Simulation summary

B2* → 2 B* on Rh(111) by optB88-vdW//rev-vdW-DF2 (remark: the same calculation in rev-vdW-DF2 missed its lab check) → activation barrier from the adsorbed reactant 0.59 eV
reaction Mo((CH3)3CN)2(N(CH3)2)2* → Mo(CH3C(CH2)(CH3)N)((CH3)3CN)(N(CH3)2)2* + H* on Mo(110) precovered with 4.6 H per nm², 1.75 nm² cell by rev-vdW-DF2 (remark: this method missed its lab check on clean surfaces' barriers) → activation barrier from the adsorbed reactant 0.78 eV, energy of the transition state relative to the gas-phase reactant -3.83 eV, energy of the transition state less that on the clean surface, both relative to the gas 0.09 eV
reaction RuCp2* → Ru(cyclo[CCHCHCHCH])(Cp)* + H* on Ru(0001) precovered with 10.1 H per nm², 1.59 nm² cell by rev-vdW-DF2 (remark: this method missed its lab check on clean surfaces' barriers; the search may have missed a lower arrangement of the layer) → activation barrier from the adsorbed reactant 0.10 eV, energy of the transition state less that on the clean surface, both relative to the gas 0.10 eV
elementary step CH3CHCH* + * → CH3CCH* + H* on Ir(111) by RPBE//rev-vdW-DF2 → activation barrier from the adsorbed reactant 0.32 eV
CH2N_ads → HCN_ads + H_ads on silicon-terminated TiSi2(111) with the C54 structure by optB88-vdW//rev-vdW-DF2 (remark: the same calculation in rev-vdW-DF2 missed its lab check) → activation barrier from the adsorbed reactant 0.54 eV